DFT results

crystal	symmetry	system	method	remark	result
clean RuAl(110) surface after uptake of 12.0 I atoms/nm²	-	periodic surface cell, 1.00 nm² in area	r2SCAN+rVV10	a rebuilt layer, which a real surface needn't reach; r2SCAN+rVV10's magnetism here may be an artefact	mean Bader charge of lifted surface Al bonded to 4 I from the added atoms, before modification 1.72 e; final mean Bader charge on lifted surface Al with 4 bonds to added I 2.19 e
the reaction CH2NCH2* → CH2NCH* + H* on Cu(111)	-	-	harmonic transition-state theory on optB88-vdW//rev-vdW-DF2	the same calculation in rev-vdW-DF2 missed its lab check on barriers	log10 k$_{fwd}$ (s⁻¹) at 200 °C 1.8; log10 k$_{fwd}$ (s⁻¹) at 300 °C 3.9; log10 k$_{fwd}$ (s⁻¹) at 400 °C 5.4; common logarithm of the rate constant of the back reaction in s⁻¹ per site, at 300 °C and unit coverages 8.7
a-InGaZnO (In:Ga:Zn = 1:2:1)	-	O atom (bonded to 1 In, 1 Ga and 1 Zn; 2.95 Å from the defect) at an O vacancy holding one H (charge +1; as H on metal; the missing O was bonded to 1 In, 2 Ga and 1 Zn; nearest metals Ga at 1.8 Å, Ga at 2.1 Å, In at 2.2 Å, Zn at 2.4 Å and Zn at 3.6 Å)	r2SCAN	not checked against measurements; a learned potential made the glass; without the cell's charged background, about 0.2 eV higher per unit of positive charge; with the core hole its sign may differ	initial-state contribution to the O 1s binding energy shift from the average over O atoms in the defect-free film -0.07 eV; initial-state ΔBE(O 1s) vs. the same atom without the defect 0.15 eV
YPtAs	P63/mmc	r2SCAN structure	LAK + Boltzmann transport with a constant mean free path	not checked against measurements	[ρ(B) − ρ(0)]/ρ(0) (orbital, B ⊥ J, mean of three axes, Bλ = 100 T nm) 0.77 %; [ρ(B) − ρ(0)]/ρ(0) (orbital, B ⊥ J, mean of three axes, Bλ = 1000 T nm) 25 %; longitudinal orbital MR ratio [ρ(B) − ρ(0)]/ρ(0) at Bℓ = 100 T nm, three-axis mean 0.24 %; longitudinal orbital MR ratio [ρ(B) − ρ(0)]/ρ(0) at Bℓ = 1000 T nm, three-axis mean 6.3 %
CaMo6S8	R-3	r2SCAN structure	r2SCAN+SOC + Boltzmann transport with a constant relaxation time	the same calculation in r2SCAN missed its lab check on Hall coefficients for a constant mean free path	initial slope dρ_H/dB of the ordinary Hall resistivity for B ∥ a at 295 K (negative if electron-like) 7.14 ×10⁻¹⁰ m³/C; normal Hall coefficient at 295 K in a weak magnetic field parallel to c (negative for n-type conduction) 9.32 ×10⁻¹⁰ m³/C; orientationally averaged weak-field ordinary Hall coefficient at 295 K 7.87 ×10⁻¹⁰ m³/C
gas-phase reaction ZrCl4 → ZrCl3 + Cl	-	-	r2SCAN-D4//PBE0-D3(BJ)	not checked against measurements	bond dissociation enthalpy at 298 K 481.3 kJ/mol
antipolar orthorhombic Pbca ZrO$_2$ with a magnesium cation fraction of 3.12% and a compensating oxygen-vacancy concentration of 1.56% of O sites	-	polar-phase (111) in-plane lattice, ε$_∥$ = 0%, this phase in its lowest-energy epitaxial orientation, single quasirandom Zr$_{31}$MgO$_{63}$ supercell	r2SCAN+rVV10	not checked against measurements	total energy relative to the ferroelectric orthorhombic (Pca2_1) film -9.3 meV per formula unit
unsupported 6-cation-layer ZrO$_2$ (001) slab cleaved from the monoclinic P21/c phase	-	both in-plane lattice parameters strained by -3%, bare faces	r2SCAN+rVV10	not checked against measurements	bulk in-plane stress parallel to the 4.98 Å cell axis at the film's strain (negative if compressive) -13.58 GPa; σ$_{22}$ for bulk material strained to match the film (axis 2 in-plane and perpendicular to the 4.98 Å cell edge, tension positive) -10.69 GPa; bulk shear stress magnitude τ at the same strain (in-plane, along the 4.98 Å cell edge) 0.01 GPa; tensile surface stress along the 4.98 Å in-plane lattice vector (compression negative) 4.11 N/m; tension-positive surface stress at right angles to the cell's 4.98 Å side 4.74 N/m; absolute value of the shear surface stress τ$_{xy}$ with x parallel to the 4.98 Å lattice vector 5.19 N/m